First-principles data

Within r2SCAN+rVV10, the reaction O-BH2* + NH3 → O-BH(NH2)* + H2 (co-reactant's ligand exchange; following O-H* + BH3 → O-BH2* + H2; the grafted B is bonded to one O of the surface) on OH-terminated α-cristobalite SiO$_2$(101) with 4.9 OH nm⁻² as single silanols (in-plane supercell area of 1.63 nm²) is found to have a post-reaction bond distance R(B-N) of the newly formed bond of 1.41 Å and a post-reaction bond distance R(H-O) of the newly formed bond of 0.98 Å.

The reaction La-O + CH3OH → La-OCH3 + H-O of one molecule with one La-O bond in amorphous-phase LaAlO$_3$ (mean value for 3 representative bonds) was studied in r2SCAN on r2SCAN+rVV10 geometries (remark: barely checked against measurements; a learned potential made the glass; probably about 0.2 eV too low, to judge by coupled cluster on molecules; the search is unsure in glasses with a metal; many such bonds gave no path; at some sites the attacked bond doesn't fully break; a higher saddle may lie on the way; at some sites it includes a lasting rearrangement of the glass), where its reaction barrier measured from the free molecule and the empty glass equals 2.73 eV.